Within DFT (r2SCAN), Mo1 O22 Sn2 Sr2 V4 W1 [P1, No. 1] is found to have a bulk modulus K of 61 GPa.
Within r2SCAN+rVV10, TlBiTe2 [Fd-3m] is found to have a bulk modulus K of 37 GPa.
N3 Nb1 Y2 [P63/mmc, No. 194] was studied in DFT (r2SCAN), where its bulk modulus K equals 217 GPa.
molybdenum tetrafluoride (MoF4) [Fdd2, No. 43] was studied in r2SCAN+U, where its bulk modulus K equals 24 GPa.